Calculations on PdAg₅ (space group Cmmm) with r²SCAN yield a DOS near EF (about ±0.2 eV) of 0.244 states/eV per atom.
With HSE, we obtain for Ru₂IrO₆ (space group P-3m1) ((0001) plane strained biaxially by -0.8%) a DOS near EF (about ±0.2 eV) of 0.251 states/eV per atom.